Computed values

crystal & space group & system & functional & remark & result \\
\hline
TiAl3 & I4/mmm & interstitial S, most stable site, S next to 2 Ti and 4 Al & r2SCAN & - & Bader charge on S -2.25 e; V_Bader(S) 21.2 Å3 \\
H-capped Si(111) with H bonded 1:1 to the top-layer Si atoms & - & S atom (in ClOS; bonded to O and Cl) of reacted SOCl2 (split into ClOS (on Si) and Cl (on Si)), coverage 0.87 per nm² & r²SCAN on r²SCAN+rVV10 geometries & other products may be lower & Bader atomic charge q(S) in the electronic ground state 0.80 e \\